TiIrCo4 (space group F-43m)
functional: DFT-PBEsol
density of electronic states g(E) within roughly 0.4 eV on either side of the Fermi level: 1.254 states/eV per atom
spin polarization ratio near the Fermi energy: -51.61 %
G_VRH: 106.2 GPa
VRH Young's modulus: 278.3 GPa
elastic constant C11: 373.9 GPa
elastic constant C12: 180.1 GPa

Ca3Ag2Zn2P4 (space group #164), neutral zinc vacancy, supercell of 33 atoms
functional: TASK
density of electronic states g(E) within roughly 0.4 eV on either side of the Fermi level: 0.229 states/eV per atom

Ba2Pt3 (space group #15), neutral interstitial platinum, supercell of 30 atoms
functional: r2SCAN+SOC
density of electronic states g(E) within roughly 0.4 eV on either side of the Fermi level: 0.339 states/eV per atom

In8P3Sb5 (space group #99), sulfur-for-phosphorus substitution (site 1 of 3), 1 out of 6
functional: hybrid DFT (HSE06)
density of electronic states g(E) within roughly 0.4 eV on either side of the Fermi level: 0.319 states/eV per atom

Ta3V4Sn (space group #123), neutral tin vacancy, supercell of 32 atoms
functional: HSEsol
density of electronic states g(E) within roughly 0.4 eV on either side of the Fermi level: 0.859 states/eV per atom

Pd3Ni7 (space group #187), iron-for-nickel substitution (site 2 of 4), x_Fe = 14.3%
functional: DFT-PBEsol
density of electronic states g(E) within roughly 0.4 eV on either side of the Fermi level: 1.454 states/eV per atom
spin polarization ratio near the Fermi energy: -52.30 %
cell spin magnetic moment: 7.205 μB
maximum atom-resolved spin moment: 2.562 μB

TiMoAl4 (space group #119), neutral aluminum vacancy (next to 8 Al and 4 Ti), supercell of 48 atoms
functional: hybrid DFT (HSE06)
density of electronic states g(E) within roughly 0.4 eV on either side of the Fermi level: 0.442 states/eV per atom

ZrCuSn (space group P31m), neutral Zr-on-Sn antisite (6-fold site), 27-atom cell
functional: hybrid DFT (HSE06)
density of electronic states g(E) within roughly 0.4 eV on either side of the Fermi level: 0.430 states/eV per atom